DFT results

With DFT-r2SCAN, we obtain for RuCaO3 (R-3c) a plasma frequency of 2.55 eV, a rms Fermi velocity of 2.81 ×10⁵ m/s, a resistivity times mean free path of 24.4 ×10⁻¹⁶ Ω m² and a spin polarisation of current of -100 %.
Calculations on In4Rh2YSr (Amm2) with DFT-r2SCAN yield a plasma frequency of 4.04 eV, a rms Fermi velocity of 5.37 ×10⁵ m/s, a resistivity times mean free path of 17.0 ×10⁻¹⁶ Ω m², a lowest plasma frequency of 3.78 eV, a highest plasma frequency of 4.33 eV and a resistivity times mean free path along best axis of 14.8 ×10⁻¹⁶ Ω m².